r²SCAN predicts that LaCdNpO$_{6}$ [#163] has a mean Bader charge on lanthanum atoms of 2.28 e, a mean Bader charge on cadmium atoms of 1.36 e, a mean Bader charge on neptunium atoms of 2.92 e and a mean Bader charge on oxygen atoms of -1.09 e.
r2SCAN+rVV10 predicts that Ba2AuAs [Fm-3m] has a mean Bader charge on barium atoms of 1.30 e, a mean Bader charge on gold atoms of -0.98 e and a mean Bader charge on arsenic atoms of -1.62 e.
r2SCAN+U predicts that ScCrTaO$_{6}$ [#102] has a mean Bader charge on scandium atoms of 2.14 e, a mean Bader charge on chromium atoms of 2.13 e, a mean Bader charge on tantalum atoms of 3.04 e and a mean Bader charge on oxygen atoms of -1.22 e.
r²SCAN predicts that K4IrO6 [R-3c] has a mean Bader charge on potassium atoms of 0.86 e, a mean Bader charge on iridium atoms of 2.50 e and a mean Bader charge on oxygen atoms of -0.99 e.
r2SCAN+rVV10 gives AuIrTe$_{2}$ [#166] a mean Bader charge on gold atoms of -0.19 e, a mean Bader charge on iridium atoms of -0.31 e and a mean Bader charge on tellurium atoms of 0.25 e.
r²SCAN predicts that Ir$_{2}$B [#194] has a mean Bader charge on iridium atoms of -0.20 e and a mean Bader charge on boron atoms of 0.40 e.
r²SCAN gives Ti5NbN6 [C2/m] a mean Bader charge on titanium atoms of 1.83 e, a mean Bader charge on niobium atoms of 1.87 e and a mean Bader charge on nitrogen atoms of -1.83 e.
r2SCAN+rVV10 gives Tl$_{3}$SnBr$_{6}$ [#148] a mean Bader charge on thallium atoms of 0.69 e, a mean Bader charge on tin atoms of 1.49 e and a mean Bader charge on bromine atoms of -0.59 e.
r²SCAN predicts that YRuGa$_{3}$ [#221] has a mean Bader charge on yttrium atoms of 1.61 e, a mean Bader charge on ruthenium atoms of -1.02 e and a mean Bader charge on gallium atoms of -0.20 e.
r2SCAN+rVV10 predicts that KCrP$_{2}$Se$_{2}$S$_{5}$ [#5] has a mean Bader charge on potassium atoms of 0.87 e, a mean Bader charge on chromium atoms of 1.36 e, a mean Bader charge on phosphorus atoms of 1.29 e, a mean Bader charge on selenium atoms of -0.45 e and a mean Bader charge on sulfur atoms of -0.78 e.
r²SCAN predicts that Ca$_{2}$In$_{4}$Sn$_{3}$ [#12] has a mean Bader charge on calcium atoms of 1.33 e, a mean Bader charge on indium atoms of -0.21 e and a mean Bader charge on tin atoms of -0.61 e.
r²SCAN predicts that Ba$_{3}$RhCu [#11] has a mean Bader charge on barium atoms of 0.91 e, a mean Bader charge on rhodium atoms of -1.68 e and a mean Bader charge on copper atoms of -1.05 e.
r²SCAN gives In$_{2}$Mo$_{15}$Se$_{19}$ [#167] a mean Bader charge on indium atoms of 0.75 e, a mean Bader charge on molybdenum atoms of 0.82 e and a mean Bader charge on selenium atoms of -0.73 e.
r²SCAN gives ScNiSi$_{2}$ [#63] a mean Bader charge on scandium atoms of 1.60 e, a mean Bader charge on nickel atoms of -1.16 e and a mean Bader charge on silicon atoms of -0.22 e.
r²SCAN predicts that Mg$_{15}$Al [#187] has a mean Bader charge on aluminum atoms of -3.90 e.
r²SCAN gives Mo2Pd9Cu [P4/mmm] a mean Bader charge on molybdenum atoms of 1.05 e, a mean Bader charge on palladium atoms of -0.26 e and a mean Bader charge on copper atoms of 0.24 e.
r2SCAN+U+rVV10 gives LiFe$_{2}$Br$_{6}$ [#15] a mean Bader charge on lithium atoms of 0.90 e, a mean Bader charge on iron atoms of 1.31 e and a mean Bader charge on bromine atoms of -0.59 e.
r2SCAN+U gives Sr4Fe4O11 [Cmmm] a mean Bader charge on strontium atoms of 1.62 e, a mean Bader charge on iron atoms of 1.88 e and a mean Bader charge on oxygen atoms of -1.27 e.
r2SCAN+rVV10 gives NbAtCl$_{3}$ [#71] a mean Bader charge on niobium atoms of 1.86 e, a mean Bader charge on astatine atoms of -0.14 e and a mean Bader charge on chlorine atoms of -0.57 e.
r2SCAN+rVV10 gives CsRb2Np3S8 [R3m] a mean Bader charge on cesium atoms of 0.82 e, a mean Bader charge on rubidium atoms of 0.83 e, a mean Bader charge on neptunium atoms of 2.06 e and a mean Bader charge on sulfur atoms of -1.08 e.
r²SCAN predicts that ZnMnAl4Se8 [C2] has a mean Bader charge on zinc atoms of 0.84 e, a mean Bader charge on manganese atoms of 1.14 e, a mean Bader charge on aluminum atoms of 2.22 e and a mean Bader charge on selenium atoms of -1.36 e.
r²SCAN gives Mn$_{6}$Ni$_{16}$As$_{7}$ [#225] a mean Bader charge on manganese atoms of 0.76 e, a mean Bader charge on nickel atoms of -0.13 e and a mean Bader charge on arsenic atoms of -0.36 e.
r2SCAN+rVV10 gives AuRhTe4 [C2/m] a mean Bader charge on gold atoms of -0.30 e, a mean Bader charge on rhodium atoms of -0.18 e and a mean Bader charge on tellurium atoms of 0.12 e.
r2SCAN+U gives Ca2FePdO6 [P21/c] a mean Bader charge on calcium atoms of 1.61 e, a mean Bader charge on iron atoms of 1.94 e, a mean Bader charge on palladium atoms of 1.50 e and a mean Bader charge on oxygen atoms of -1.11 e.
r²SCAN predicts that ScZrRuZn [#216] has a mean Bader charge on scandium atoms of 1.52 e, a mean Bader charge on zirconium atoms of 1.40 e, a mean Bader charge on ruthenium atoms of -2.06 e and a mean Bader charge on zinc atoms of -0.86 e.
r2SCAN+rVV10 predicts that Rb3Tl4InI8 [R-3m] has a mean Bader charge on rubidium atoms of 0.81 e, a mean Bader charge on thallium atoms of 0.60 e, a mean Bader charge on indium atoms of 0.64 e and a mean Bader charge on iodine atoms of -0.68 e.
r2SCAN+U predicts that K$_{2}$Mn$_{3}$(SO$_{4}$)$_{3}$(OH)$_{2}$·2H$_{2}$O [#36] has a mean Bader charge on potassium atoms of 0.90 e, a mean Bader charge on manganese atoms of 1.60 e, a mean Bader charge on hydrogen atoms of 0.62 e, a mean Bader charge on sulfur atoms of 4.07 e and a mean Bader charge on oxygen atoms of -1.41 e.
r²SCAN gives Cs$_{2}$CdZn$_{3}$F$_{12}$ [#166] a mean Bader charge on cesium atoms of 0.95 e, a mean Bader charge on cadmium atoms of 1.56 e, a mean Bader charge on zinc atoms of 1.68 e and a mean Bader charge on fluorine atoms of -0.71 e.
r2SCAN+U gives Na$_{2}$CaCoO$_{4}$ [#82] a mean Bader charge on sodium atoms of 0.87 e, a mean Bader charge on calcium atoms of 1.58 e, a mean Bader charge on cobalt atoms of 1.54 e and a mean Bader charge on oxygen atoms of -1.22 e.
r²SCAN gives BaPd$_{2}$In$_{2}$ [#129] a mean Bader charge on barium atoms of 1.29 e, a mean Bader charge on palladium atoms of -0.89 e and a mean Bader charge on indium atoms of 0.25 e.
r²SCAN predicts that La$_{3}$RuSn$_{2}$ [#62] has a mean Bader charge on lanthanum atoms of 1.31 e, a mean Bader charge on ruthenium atoms of -1.26 e and a mean Bader charge on tin atoms of -1.33 e.
r2SCAN+rVV10 gives (C$_{6}$H$_{10}$O$_{4}$N$_{2}$)Cl$_{2}$ [#2] a mean Bader charge on carbon atoms of 0.53 e, a mean Bader charge on hydrogen atoms of 0.54 e, a mean Bader charge on oxygen atoms of -1.20 e, a mean Bader charge on nitrogen atoms of -1.17 e and a mean Bader charge on chlorine atoms of -0.73 e.